Calculated properties

formula & symmetry & case & theory & remark & E$_{strained}$ − E$_{unstrained}$ [meV per atom] & mean biaxial stress (tension positive) [GPa] \\
\hline
SnSb$_{2}$Te$_{4}$ & No. 166 & -1.2% (0001) biaxial strain & BEEF-vdW & - & 1.932 & -0.758 \\
HfW$_{2}$O$_{8}$ & No. 164 & +1.6% (0001) biaxial strain & optB88-vdW & doubtful: it relaxed to a cell whose proportions differ from the given one's by over 8% & 1.391 & 0.916 \\